DFT results

orthorhombic Ba2O5Y2 (Ima2) by r2SCAN meta-GGA -> shear modulus 42 GPa, Young's modulus 110 GPa
rhombohedral Ge2MnS4 (R-3m) by r2SCAN+rVV10 -> exfoliation energy 20.48 meV/Å²